Calculated properties

1. W2N (ditungsten nitride) (No. 141), random substitution of nitrogen by chlorine, N-site fraction 36%, overall site fraction 12.0/100, no phonons, direction-averaged: r²SCAN + Kubo-Greenwood on PBEsol geometries (remark: not checked against measurements; the lattice partly rebuilt itself on relaxing; a cell changed shape, which a film might not allow; not fully relaxed) residual (zero-temperature) resistivity 202 uOhm cm, residual resistivity per unit defect concentration 17 μΩ cm per % of sites
2. TaC (tantalum carbide) (No. 225), random substitution of carbon by nitrogen, C-site fraction 6%, overall site fraction 2.9/100, no phonons, direction-averaged: r²SCAN + Kubo-Greenwood on PBEsol geometries (remark: not checked against measurements; the extrapolation to zero broadening is over 20% unsure) residual (zero-temperature) resistivity 8.0 uOhm cm, residual resistivity per unit defect concentration 2.8 μΩ cm per % of sites